Simulation summary

According to ωB97M-V/SMD//B3LYP-D4 with no outer waters, aqueous [Pd(NH3)3(OH)]⁺ (square planar, singlet) has a lowest Wiberg bond order from Pd to ammonia of 0.36, a highest Wiberg bond order from Pd to ammonia of 0.37 and a Pd–OH Wiberg bond index of 0.43.